Computed values

Compound  System  Functional  Remark  Result
amorphous mixed oxide of indium, gallium and zinc in the atomic proportions 3:2:1  O atom (bonded to 3 In and 1 Zn; 3.61 Å from the defect) at interstitial H (charge -1; as a hydroxyl; nearest metals In at 2.6 Å, In at 2.7 Å, In at 2.9 Å, In at 2.9 Å and Ga at 3.2 Å)  DFT (r2SCAN)  such values missed their lab check; a learned potential made the glass; it may ionize in a larger cell; metals trap two of the electrons, and in HSE06 such forms are almost never as stable as charge +1  ¹⁷O quadrupole coupling constant (C_Q) 3.64 MHz; quadrupolar asymmetry parameter η_Q 0.17
amorphous In-Ga-Zn oxide (In:Ga:Zn = 4:2:3)  O atom (bonded to 1 In, 1 Ga and 1 Zn at 1.80 to 2.06 Å), defect-free, quenched sample 6  LAK on r2SCAN geometries  such values missed their lab check; a learned potential made the glass  ¹⁷O quadrupole coupling constant (C_Q) 4.36 MHz
InGaZnO4 in a low-density amorphous state at 4.75 g/cm³  O atom (bonded to 1 In, 1 Ga and 2 Zn at 1.91 to 2.34 Å), defect-free, quenched sample 6  r2SCAN with semicore states  such values missed their lab check; a learned potential made the glass  ¹⁷O quadrupole coupling constant (C_Q) -2.24 MHz
amorphous In-Ga-Zn oxide (In:Ga:Zn = 1:3:2)  O atom (bonded to 1 Ga and 2 Zn at 1.81 to 1.92 Å), defect-free, quenched sample 7  HSE06 on r2SCAN geometries  such values missed their lab check; a learned potential made the glass  ¹⁷O quadrupole coupling constant (C_Q) 5.88 MHz
amorphous mixed oxide of indium, gallium and zinc in the atomic proportions 1:4:1  O atom (bonded to 1 In and 2 Ga; 2.69 Å from the defect) at an O vacancy holding one H (charge -1; as H on metal; the missing O was bonded to 1 In and 2 Ga; nearest metals Ga at 1.5 Å, In at 1.6 Å, Ga at 2.3 Å, Ga at 3.3 Å and Zn at 3.6 Å)  LAK on r2SCAN geometries  such values missed their lab check; a learned potential made the glass; metals trap two of the electrons, and in HSE06 such forms are almost never as stable as charge +1  ¹⁷O quadrupole coupling constant (C_Q) 4.06 MHz
In2O3 (amorphous)  O atom (of a hydroxyl; neighbours In at 2.12 Å (which has 6 O), In at 2.31 Å (6 O); H at 0.988 Å; 0.99 Å from the defect) at interstitial H (charge -1; as a hydroxyl; nearest metals In at 2.6 Å, In at 2.6 Å, In at 2.8 Å, In at 2.9 Å and In at 3.0 Å)  DFT (r2SCAN)  such values missed their lab check; a learned potential made the glass; it may ionize in a larger cell; metals trap two of the electrons, and in HSE06 such forms are almost never as stable as charge +1; includes a lasting rearrangement of the glass  ¹⁷O quadrupole coupling constant (C_Q) -3.90 MHz; quadrupolar asymmetry parameter η_Q 0.71
amorphous mixed oxide of indium, gallium and zinc in the atomic proportions 2:1:1  O atom (bonded to 3 In and 1 Zn; 3.25 Å from the defect) at interstitial H (charge -1; as a hydroxyl; nearest metals Ga at 2.3 Å, Zn at 2.5 Å, In at 2.7 Å, In at 2.8 Å and Zn at 2.8 Å)  DFT (r2SCAN)  such values missed their lab check; a learned potential made the glass; it may ionize in a larger cell; metals trap two of the electrons, and in HSE06 such forms are almost never as stable as charge +1; includes a lasting rearrangement of the glass  ¹⁷O quadrupole coupling constant (C_Q) 3.33 MHz; quadrupolar asymmetry parameter η_Q 0.25
amorphous mixed oxide of indium, gallium and zinc in the atomic proportions 1:1:4  O atom (bonded to 1 In, 1 Ga and 1 Zn; 3.21 Å from the defect) at an O vacancy (charge 0; the missing O was bonded to 2 Ga and 1 Zn; nearest metals Ga at 1.4 Å, Ga at 1.6 Å, Zn at 1.7 Å, Ga at 3.1 Å and Ga at 3.5 Å)  DFT (r2SCAN)  such values missed their lab check; a learned potential made the glass  ¹⁷O quadrupole coupling constant (C_Q) 5.19 MHz; quadrupolar asymmetry parameter η_Q 0.05
amorphous mixed oxide of indium, gallium and zinc in the atomic proportions 1:3:6  O atom (bonded to 1 In and 3 Zn; 3.09 Å from the defect) at an O vacancy (charge 0; the missing O was bonded to 1 Ga and 3 Zn; nearest metals Zn at 1.4 Å, Zn at 1.6 Å, Zn at 2.0 Å, Ga at 2.5 Å and Zn at 2.9 Å)  HSE06 on r2SCAN geometries  such values missed their lab check; a learned potential made the glass  ¹⁷O quadrupole coupling constant (C_Q) 2.09 MHz
amorphous In-Ga-Zn oxide (In:Ga:Zn = 5:1:6)  O atom (bonded to 2 In and 1 Zn; 3.27 Å from the defect) at interstitial H (charge +1; as a hydroxyl; nearest metals In at 2.5 Å, In at 2.7 Å, In at 2.7 Å, Zn at 2.8 Å and Zn at 3.0 Å)  DFT (r2SCAN)  such values missed their lab check; a learned potential made the glass  ¹⁷O quadrupole coupling constant (C_Q) 2.63 MHz; quadrupolar asymmetry parameter η_Q 0.72
amorphous In-Ga-Zn oxide (In:Ga:Zn = 2:2:1)  O atom (bonded to 1 In and 2 Ga; to 1 In and 3 Ga without the defect; 3.03 Å from the defect) at interstitial H (charge -1; as a hydroxyl; nearest metals In at 2.6 Å, Ga at 2.7 Å, In at 2.8 Å, In at 2.9 Å and In at 2.9 Å)  HSE06 on r2SCAN geometries  such values missed their lab check; a learned potential made the glass; the structure isn't a minimum in HSE06; metals trap two of the electrons, and in HSE06 such forms are almost never as stable as charge +1; includes a lasting rearrangement of the glass  ¹⁷O quadrupole coupling constant (C_Q) 4.14 MHz
amorphous ternary oxide containing indium and gallium in a mole ratio of 1 to 1  O atom (bonded to 2 Ga; 3.69 Å from the defect) at an O vacancy (charge 0; the missing O was bonded to 3 In; nearest metals In at 1.8 Å, In at 2.0 Å, In at 2.0 Å, Ga at 3.2 Å and In at 3.6 Å)  HSE06 on r2SCAN geometries  such values missed their lab check; a learned potential made the glass  ¹⁷O quadrupole coupling constant (C_Q) -5.82 MHz
amorphous mixed oxide of indium, gallium and zinc in the atomic proportions 1:1:2  O atom (bonded to 1 In, 1 Ga and 1 Zn at 1.82 to 2.09 Å), defect-free, quenched sample 6  DFT (r2SCAN)  such values missed their lab check; a learned potential made the glass  ¹⁷O quadrupole coupling constant (C_Q) 4.65 MHz; quadrupolar asymmetry parameter η_Q 0.64
amorphous Ga-Zn oxide (Ga:Zn = 5:1)  O atom (bonded to 3 Ga at 1.83 to 1.89 Å), defect-free, quenched sample 1  DFT (r2SCAN)  such values missed their lab check; a learned potential made the glass  ¹⁷O quadrupole coupling constant (C_Q) 4.71 MHz; quadrupolar asymmetry parameter η_Q 0.67
amorphous In-Ga-Zn oxide (In:Ga:Zn = 5:1:3)  O atom (bonded to 2 In and 2 Zn; 3.17 Å from the defect) at interstitial H (charge -1; as H on metal; nearest metals Zn at 1.7 Å, In at 1.9 Å, In at 2.9 Å, Zn at 3.1 Å and In at 3.5 Å)  HSE06 on r2SCAN geometries  such values missed their lab check; a learned potential made the glass; usually not the lowest form at this charge; includes a lasting rearrangement of the glass  ¹⁷O quadrupole coupling constant (C_Q) 2.37 MHz
amorphous In-Zn oxide (In:Zn = 1:5)  O atom (bonded to 4 Zn; 3.23 Å from the defect) at interstitial H (charge -1; as H on metal; nearest metals Zn at 1.6 Å, Zn at 1.7 Å, Zn at 2.7 Å, Zn at 2.7 Å and Zn at 2.8 Å)  DFT (r2SCAN)  such values missed their lab check; a learned potential made the glass; usually not the lowest form at this charge; the sign means little, as η is near 1  ¹⁷O quadrupole coupling constant (C_Q) 2.21 MHz; quadrupolar asymmetry parameter η_Q 0.92